Calculated properties

w-aluminum nitride, Si-for-N substitution, charge 0, spin 1/2, about C1 symmetry, nucleus: Al with 3 N at 1.88 to 1.89 Å and 1 Si at 2.25 Å, 2.25 Å from the atom with the most spin by r²SCAN on HSE06 geometries (remark: the isotropic part lacks core polarization) → a_iso(²⁷Al) -14.9 MHz, ²⁷Al dipolar hyperfine coupling b (A_∥ = a_iso + 2b) 0.42 MHz
amorphous 3:1:2 indium-gallium-zinc oxide, O atom (neighbours Ga at 1.90 Å (which has 5 O), Zn at 1.91 Å (5 O), In at 2.08 Å (5 O); 2.57 Å from the defect) at an O vacancy (charge +2; the missing O was bonded to 3 In and 1 Zn; nearest metals In at 2.4 Å, In at 2.5 Å, In at 2.6 Å, Zn at 2.8 Å and In at 3.5 Å) by HSE06 on r²SCAN geometries (remark: such values missed their lab check; a learned potential made the glass) → ¹⁷O quadrupolar coupling constant C_Q 5.05 MHz, η_Q 0.70
3C-SiC in F-43m, Mn on Si's site, charge +1, 2 unpaired electrons, no free-carrier scattering, 1e20 defects/cm³ by HSE06 (partly with r²SCAN force constants) + T-matrix and Boltzmann transport (remark: the same calculation in r2SCAN missed its lab check on dopants that give free carriers; the defect's scattering is probably a little low; leaves out scattering by the defect's spin or reorientation; from a small supercell, whose images affect the defect strongly) → mode-averaged phonon-defect scattering rate at 2 THz with only the interatomic force constants (IFCs) perturbed 0.077 ns⁻¹, mode-averaged phonon-defect scattering rate at 3 THz with only the interatomic force constants (IFCs) perturbed 0.41 ns⁻¹, mode-averaged phonon-defect scattering rate at 4 THz with only the interatomic force constants (IFCs) perturbed 1.4 ns⁻¹, mode-averaged phonon-defect scattering rate at 6 THz with only the interatomic force constants (IFCs) perturbed 7.5 ns⁻¹, mode-averaged phonon-defect scattering rate at 8 THz with only the interatomic force constants (IFCs) perturbed 50 ns⁻¹, mode-averaged phonon-defect scattering rate at 12 THz with only the interatomic force constants (IFCs) perturbed 45 ns⁻¹
dissociation of adsorbed CH4 into adsorbed CH3 and H on CHC-precovered Rh(111) (4.0 CHC per nm²), surface cell area 1.01 nm² by harmonic transition-state theory on r²SCAN+rVV10//rev-vdW-DF2 (remark: the same calculation in rev-vdW-DF2 missed its lab check on clean surfaces' barriers; the surface itself rearranges; the layer rearranges into a lower form than its reference; the slab's lower magnetic state isn't used) → log10(k_f/s⁻¹) at 200 °C 3.9, log10(k_f/s⁻¹) at 300 °C 5.0, log10(k_f/s⁻¹) at 400 °C 5.7, log10 of the reverse rate constant in s⁻¹ at 300 °C, per site at unit coverages 7.6, log10 of the probability of reaction per impinging gas molecule at 300 °C, provided the layer does not block it -5.5
beta-silicon nitride in P63/m, no. 176, Se-for-N substitution, at the N site with 3 Si neighbors (average distance 1.73 Å), spin moment 1 μB in the +2 charge state and 0 μB in the +1 charge state, with the +1 charge state in a metastable structure by DD-r²SCAN + one-dimensional multiphonon theory with HSE06 coupling (remark: such values missed their lab check badly, and real capture can be far faster) → σ_p(T = 300 K) for direct multiphonon capture of a hole at a defect of charge +1 3.3e-18 cm²
gas-phase dissociative ionization e⁻ + SiMe2(NH2) → SiMe(NH2)⁺ + CH3 + 2 e⁻ by r²SCAN-D4//ωB97X-D3(BJ) (remark: not checked against measurements) → thermochemical threshold at 0 K 9.82 eV
hafnium lead carbide MAX phase by r2SCAN meta-GGA (remark: not checked against measurements) → contribution of open sheets to the total Fermi surface area 95 %, fraction of the total Fermi surface area in closed electron pockets 4 %
reaction ZrCl4* + H* → ZrCl3* + HCl* on Si-terminated ZrSi2(021) (axes c < a < b) by RPBE//rev-vdW-DF2 (remark: the saddle is mainly another motion than the bond's breaking) → activation barrier with respect to the separately adsorbed reactants 1.26 eV
the reaction Ir(acac)(CO)2(g) + 3 NH3(g) → Ir(s) + 3 HCN(g) + 4 CO(g) + 13/2 H2(g), acac: acetylacetonate by CCSD(T) with measured sublimation enthalpies → 298 K reaction enthalpy 7.91 eV
amorphous InZnO_x (In/Zn = 5/1), O atom (bonded to 2 In and 2 Zn; 3.10 Å from the defect) at interstitial H (charge -1; as a hydroxyl; nearest metals Zn at 2.1 Å, In at 2.5 Å, In at 2.5 Å, In at 2.6 Å and In at 3.2 Å) by HSE06 on r²SCAN geometries (remark: such values missed their lab check; a learned potential made the glass; it may ionize in a larger cell; metals trap two of the electrons, and in HSE06 such forms are almost never as stable as charge +1) → ¹⁷O quadrupolar coupling constant C_Q -2.59 MHz
gaseous GaMe2(dmp), dmp: 3-dimethylaminopropyl by PBE0-D3(BJ) → total dipole moment 3.57 D, E(HOMO) -6.44 eV, calculated E_gap (HOMO-LUMO) 6.10 eV, ZPE correction to the electronic energy 631.2 kJ mol⁻¹, S°(298 K) 467 J/(mol K), harmonic wavenumber of the most intense infrared absorption 3032 cm^-1
Rb–Y pair (neutral atoms, isolated), putative electronic ground state by scalar-relativistic r²SCAN → highest occupied molecular orbital (HOMO) energy at r = 1.3 Å -3.53 eV, highest occupied molecular orbital (HOMO) energy at r = 1.4 Å -2.90 eV, highest occupied molecular orbital (HOMO) energy at r = 1.5 Å -2.55 eV, highest occupied molecular orbital (HOMO) energy at r = 1.6 Å -2.66 eV, highest occupied molecular orbital (HOMO) energy at r = 1.8 Å -2.53 eV, highest occupied molecular orbital (HOMO) energy at r = 2 Å -2.53 eV
hydroxylated (101) surface of α-cristobalite SiO2, 4.9 OH nm⁻², all single silanols, reaction O-SiH(NMe2)2* + H → O-SiH(NMe2)(NMeCH2)* + H2 (hydrogen abstraction by a radical; following O-H* + SiH(NMe2)3 → O-SiH(NMe2)2* + HNMe2; the grafted Si is bonded to one O of the surface), 1.63 nm² surface cell by rev-vdW-DF2//r²SCAN+rVV10 (remark: not checked against measurements) → activation energy with respect to the adsorbed reactant -0.01 eV, TS energy vs. separated reactants -0.07 eV, reverse reaction barrier relative to the adsorbed product state 0.47 eV, energetic span of the reaction path, desorption included (largest rise from any state to a later one) 0.04 eV
HCOOH* + O* → HCOO* + OH* over Mo(110) at an O precoverage of 10.7 per nm², surface cell area 1.12 nm² by optB88-vdW//rev-vdW-DF2 (remark: not checked against measurements; the layer rearranges into a lower form than its reference; the layer has a lower arrangement that the search missed) → reaction energy at infinite separation of the adsorbed species -0.60 eV
amorphous InZnO_x (In/Zn = 1/5), O atom (bonded to 4 Zn; 2.85 Å from the defect) at an O vacancy holding two H (charge 0; as two H on metals; the missing O was bonded to 1 In and 3 Zn; nearest metals Zn at 2.0 Å, Zn at 2.1 Å, In at 2.4 Å, Zn at 2.6 Å and Zn at 2.6 Å) by HSE06 on r²SCAN geometries (remark: such values missed their lab check; a learned potential made the glass) → ¹⁷O quadrupolar coupling constant C_Q 1.67 MHz
layer of Co adatoms on the (110) surface of CoAl with mixed Al-Co termination, surface cell area 0.91 nm² by rev-vdW-DF2 (remark: not checked against measurements; at best metastable in rev-vdW-DF2; lies above a mixture of thinner and denser layers in rev-vdW-DF2) → mean formation energy per adsorbate under Co-rich conditions (μ_Co of the bulk solid) at 18.6 nm⁻² 0.36 eV
interstitial H near the SiO2/Si0.75Ge0.25(001) interface, with Si0.75Ge0.25 strained to match Si, 1.0 Å into the Si0.75Ge0.25 from interface 2, bonded to 1 O at charge +1, bonded to 1 Si at charge -1 by HSE06 hybrid DFT (remark: one site in one model; its depth differs with its charge) → net spin moment, q = +1 0.00 μB, nearest-neighbor distance of the H atom, to O, charge state +1 0.997 Å, net atomic charge on the H atom from IAO population analysis, charge state +1 0.41 e
(010)-oriented 180° domain boundary in polar orthorhombic Hf0.5Zr0.5O2, space group Pca2_1, with the tetragonal pattern reversed and the polar layers in register, which is locally Pbca, cations ordered in planes that alternate along c by r²SCAN+rVV10 → average bond length of Hf in the domain interior 2.144 Å, average bond length of Zr in the domain interior 2.159 Å, average bond length of Hf at the domain wall 2.142 Å, average bond length of Zr at the domain wall 2.158 Å, mean bond length of Hf at the moving wall's transition state 2.173 Å, mean bond length of Zr at the moving wall's transition state 2.185 Å
gaseous FeCpEt(CO), name: carbonyl(cyclopentadienyl)(ethyl)iron by ωB97M-V//ωB97X-D3(BJ) (remark: not checked against measurements; a ground state's spin is unsure) → VIE 6.88 eV, adiabatic ionization potential 6.67 eV
amorphous InGaZnO4 generated with a cooling rate of 3 K/ps, O atom (bonded to 3 In; 3.10 Å from the defect) at an O vacancy holding one H (charge -1; as H on metal; the missing O was bonded to 1 In and 2 Ga; nearest metals Ga at 1.6 Å, In at 1.6 Å, Ga at 2.2 Å, In at 3.1 Å and Ga at 3.6 Å) by r2SCAN meta-GGA (remark: such values missed their lab check; a learned potential made the glass; metals trap two of the electrons, and in HSE06 such forms are almost never as stable as charge +1) → ¹⁷O quadrupolar coupling constant C_Q 4.80 MHz, η_Q 0.43
magnesium aluminum oxide spinel in Fd-3m, no. 227, Li-for-Mg substitution by DD-RSH-CAM (remark: a lower state may be missing; this method missed its lab check on levels) → spectral width of the emission at T = 300 K (e⁻ capture, initial q = 0) 0.94 eV
aqueous SiF3-OSi(OH)3 + HF + H3O⁺ reaction (Si–O cleavage, SiO2 cluster model), associative route in 1 M pre-associated etchant with 3 extra explicit solvent waters by r²SCAN-D4/SMD//B3LYP-D4 (remark: this method missed its lab check) → ΔG(separated reactants → adduct IM3) at 25 °C 20.8 kJ mol⁻¹, free energy of the Si–O bond-breaking transition state TS4 relative to the isolated reactants at 25 °C 39.2 kJ mol⁻¹, ΔG(separated reactants → product complex) at 25 °C 21.6 kJ mol⁻¹
O_i point defect near the interface of a-HfO2 on a-InGaZnO4, 1.4 Å from interface 1 in a-InGaZnO4, bonded to 1 O for q = +2 and to 1 Ga + 3 Zn for q = -2 by TASK (remark: one site in one model; shallow levels aren't counted; includes a wider rearrangement of the stack; the defect moves or rebonds away from this site) → stable charge state at the VBM of amorphous InGaZnO4 2 e, stable charge state at the CBM of amorphous InGaZnO4 -2 e
gaseous AsOBr2, name: dibromooxoarsenic by ωB97M-V//ωB97X-D3(BJ) (remark: not checked against measurements) → adiabatic ionization potential with rearrangement of the cation 8.90 eV, vertical EA 3.66 eV, adiabatic electron affinity EA_ad 4.23 eV, VDE (anion) 4.55 eV